First-principles data

At the PBEsol level, CaMgOS (space group R3m) (at 7.5 GPa) shows a calculated Eg of 2.26 eV.
According to PBEsol, In2GaP3 (space group I-4m2) (-3% biaxial strain in the (110) plane) has a calculated Eg of 0.77 eV.